We ran transition-state theory on r²SCAN+rVV10 on the reaction N-H* + RuCp2 → N-Ru(C5H5)* + CpH (RuCp2 = bis(cyclopentadienyl)ruthenium) on Si(100)-(2×1):NH2,H (one pair per dimer, NH2 confined to one side of the dimer row) (1.18 nm² cell, gas at 10 Pa) (remark: this method missed its lab check on sticking probabilities; a higher saddle may lie on the way; with estimated vibrations) and found that its Arrhenius activation energy of the reaction from the adsorbed state (250 °C) is 2.21 eV, its log10 of the prefactor of the reaction from the adsorbed state in s⁻¹ (250 °C) is 13.5, its log10 of the rate constant of the reaction from the adsorbed state in s⁻¹ (250 °C) is -7.7, its log10 of the reverse rate constant in s⁻¹ (250 °C) is 8.6 and its log10 of the reaction probability per collision (250 °C) is -18.7. When the reaction Ru(C6H6)(chd·H)* + H2 → RuH(C6H6)* + chd·H2 on amorphous TiO2 with 4.1 OH per nm², carrying the product of O-H* + Ru(C6H6)(chd) → O-Ru(C6H6)(chd·H)* (1.46 nm² cell, gas at 10 Pa) is calculated with transition-state theory on optB88-vdW//r²SCAN+rVV10 (remark: not checked against measurements; a lower path may exist; one patch of a glass that a learned potential made), the Arrhenius activation energy of the reaction from the adsorbed state (250 °C) is 1.07 eV, the log10 of the rate constant of the reaction from the adsorbed state in s⁻¹ (250 °C) is 2.7, the log10 of the reverse rate constant in s⁻¹ (250 °C) is 9.2 and the log10 of the reaction probability per collision (250 °C) is -9.9. When the reaction O-H* + HfCpCl3 → O-HfCl3* + CpH (HfCpCl3 = trichloro(cyclopentadienyl)hafnium) at a full inhibitor layer of butanethiol (bound by BuSH + OH* → C4H9S* + H2O; 3.3 per nm²), less one molecule per cell, on amorphous HfO2 surface with an OH density of 6.7 nm⁻² (1.19 nm² cell) is calculated with r²SCAN+rVV10 (remark: one patch of a glass that a learned potential made), the reacting H-C distance at the transition state is 1.30 Å, the reacting Hf-O distance at the transition state is 1.98 Å, the reacting O-H distance at the transition state is 1.37 Å, the reacting Hf-C distance at the transition state (shortest of 5) is 2.60 Å and the reacting Hf-C distance at the transition state (longest of 5) is 3.51 Å. When the reaction Mo(cht)(CO)3 → C10H7MoO3* + H* (by C-H scission, on the surface's metal atoms; Mo(cht)(CO)3 = tricarbonyl(cycloheptatriene)molybdenum) at a full inhibitor layer of aniline (bound by aniline → C6H6N* + ½ H2; 4.5 per nm²), less one molecule per cell, on TiN (100), bare (1.78 nm² cell, gas at 10 Pa) is calculated with transition-state theory on r²SCAN+rVV10 (remark: not checked against measurements; its electronic state is in doubt; with estimated vibrations), the log10 of the prefactor of the reaction from the adsorbed state in s⁻¹ (250 °C) is 10.8. When the reaction Hf(OiPr)4 → Hf(OiPr)3* + OiPr* (Hf(OiPr)4 = tetraisopropoxohafnium) on bare Co(0001) (1.47 nm² cell, gas at 10 Pa) is calculated with transition-state theory on optB88-vdW//r²SCAN+rVV10 (remark: r2SCAN+rVV10 missed its lab check on sticking probabilities; the product can fall back, so it assumes a further step that takes 1 s), the log10 of the net rate per site in s⁻¹, ignoring competing reactions (150 °C) is 3.8, the log10 of the net rate per site in s⁻¹, ignoring competing reactions (250 °C) is 3.4, the log10 of the net rate per site in s⁻¹, ignoring competing reactions (350 °C) is 2.9 and the log10 of the net rate per site in s⁻¹, ignoring competing reactions (450 °C) is 0.6. When MoO2Cl2 adsorbed on a full inhibitor layer of butylsilane (bound by SiH3(nBu) + H* → SiC4H11* + H2; 2.7 per nm²), less one molecule per cell, on amorphous Al2O3 with 7.2 OH per nm² (1.11 nm² cell) is calculated with transition-state theory on rev-vdW-DF2//r²SCAN+rVV10 (remark: not checked against measurements; one patch of a glass that a learned potential made; the slab has a lower form; with estimated vibrations), the log10 of the rate constant of molecular desorption in s⁻¹ (250 °C) is 12.6. We ran ωB97M-V//r²SCAN+rVV10 on the reaction Mo(PhEt)(PhEt·H)* + H2 → Mo(PhEt·H)(H2)* + PhEt (with the co-reactant's H-H bond parted) on methylated amorphous SiO2 (a model of SiOCH), with 2.8 Si-CH3 and 1.4 OH per nm², carrying the product of O-H* + Mo(PhEt)2 → O-Mo(PhEt)(PhEt·H)* (1.45 nm² cell) (remark: not checked against measurements; one patch of a glass that a learned potential made; the precursor's own reaction is doubtful; the slab may have a lower form) and found that its reaction energy (from the separated reactants to the adsorbed products) is 0.08 eV, its reaction energy (from the separated reactants to the separated products) is 0.73 eV and its desorption energy of the gaseous product is 0.65 eV. When the reaction O-H* + MoO2Cl2 → O-MoO2Cl* + HCl at a full inhibitor layer of butanethiol (bound by BuSH + OH* → C4H9S* + H2O; 3.0 per nm²) on hydroxylated monoclinic ZrO2(-111), with 4.5 bridging OH per nm² (1.33 nm² cell) is calculated with HSE06-D3(BJ)//r²SCAN+rVV10 (remark: not checked against measurements; from a constrained structure, not a true saddle; the products lie above the transition state), the transition-state energy (relative to the separated reactants) is -1.30 eV and the shift of the transition-state energy by the inhibitor (inhibited less uninhibited surface, each at its best site) is 1.03 eV. We ran optB88-vdW//r²SCAN+rVV10 on the reaction [C2H3O2]* + Hf(MeCp)2Me2 → Me* + [C2H3O2]Hf(MeCp)2Me* (Hf(MeCp)2Me2 = dimethylbis(methylcyclopentadienyl)hafnium) at a full inhibitor layer of acetic acid (bound by AcOH → C2H3O2* + ½ H2; 7.4 per nm²) on bare W(110) (1.48 nm² cell) (remark: not checked against measurements; from a constrained structure, not a true saddle; its electronic state is in doubt) and found that its activation barrier (from the adsorbed state) is 7.16 eV. When the reaction Mo(NMe2)3* + H2 → MoH(NMe2)2* + HNMe2 on amorphous MoO3 with 4.1 OH per nm² (a model of molybdenum's native oxide), carrying the product of O-H* + Mo(NMe2)4 → O-Mo(NMe2)3* + HNMe2 (1.46 nm² cell, gas at 10 Pa) is calculated with transition-state theory on rev-vdW-DF2//r²SCAN+rVV10 (remark: not checked against measurements; a structure isn't fully relaxed; its electronic state is in doubt; one patch of a glass that a learned potential made; the precursor's own reaction is doubtful), the Arrhenius activation energy of desorption of the gaseous product (250 °C) is 0.47 eV and the log10 of the rate constant of desorption of the gaseous product in s⁻¹ (250 °C) is 12.7. When the reaction C4H11O3Si* + H2O → Si(nBu)(OH)3 + OH* at a full inhibitor layer of butyltrihydroxysilane (bound by Si(nBu)(OH)3 → SiC4H11O3* + ½ H2; 5.1 per nm²) on bare Ru(0001) slab (1.57 nm² cell) is calculated with optB88-vdW//r²SCAN+rVV10 (remark: r2SCAN+rVV10 missed its lab check on layers' densities and losses; a lower path may exist), the transition-state energy (relative to the separated reactants) is 0.64 eV. When tetrakis(dimethylamido)hafnium adsorbed on a full inhibitor layer of (dimethylamino)trimethylsilane (bound by SiMe3(NMe2) + H* → SiC3H9* + C2H7N; 2.8 per nm²) on wurtzite CoO(0001) with 5.7 bridging OH per nm² (a model of native cobalt oxide) (1.40 nm² cell, gas at 10 Pa) is calculated with transition-state theory on r²SCAN+rVV10 (remark: not checked against measurements; with estimated vibrations), the log10 of the equilibrium fractional coverage by the intact molecule, ignoring reactions (250 °C) is -10.5. When the initial uptake of trichloro(cyclopentadienyl)hafnium with no inhibitor on bare cubic TaN(100), distorted versus amorphous SiO2 with 4.1 OH per nm² (precursor at 10 Pa) is calculated with transition-state theory on optB88-vdW//r²SCAN+rVV10 (no better than guessing on published processes) (remark: r2SCAN+rVV10 missed its lab check on sticking probabilities; first steps on ideal surfaces, not a film's selectivity; one patch of a glass that a learned potential made; the slab has a lower form; this approach missed its lab check on selectivity; uptake on SiO2 may be too low; uptake on TaN(100) may be too high), the log10 of the uptake rate on TaN(100) over that on SiO2 (150 °C) is 0.2, the log10 of the uptake rate on TaN(100) over that on SiO2 (250 °C) is 1.0 and the log10 of the uptake rate on TaN(100) over that on SiO2 (350 °C) is 1.8. When the reaction [C8H17O3P]H* + Ru(EtCp)2 → [C8H17O3P]Ru(EtCp)* + EtCpH (Ru(EtCp)2 = bis(ethylcyclopentadienyl)ruthenium) at a full inhibitor layer of octylphosphonic acid (bound by OctPO3H2 → PC8H18O3* + ½ H2; 5.4 per nm²), less one molecule per cell, on bare Cu(111) slab (1.48 nm² cell) is calculated with optB88-vdW//r²SCAN+rVV10 (remark: not checked against measurements; from a constrained structure, not a true saddle; the reference layer relaxed to a lower form), the transition-state energy (relative to the separated reactants) is 6.84 eV and the activation barrier (from the adsorbed state) is 7.49 eV. We ran optB88-vdW//r²SCAN+rVV10 on the reaction MoO2Cl2 → MoOCl2* + O* on bare (010) surface plane of NiSi (Pnma indexing, shortest cell edge along b) (1.13 nm² cell) (remark: not checked against measurements; other bonds change too; the slab has a lower form) and found that its reaction energy (from the separated reactants to the adsorbed products) is -1.96 eV. We ran r²SCAN+rVV10 on the reaction Hf(OiPr)4 → C12H27HfO4* + H* (by C-H scission; Hf(OiPr)4 = tetraisopropoxohafnium) on bare Pt(111) slab (1.67 nm² cell) (remark: not checked against measurements; its electronic state is in doubt) and found that its reaction energy (from the separated reactants to the adsorbed products, with the surface annealed) is -3.17 eV.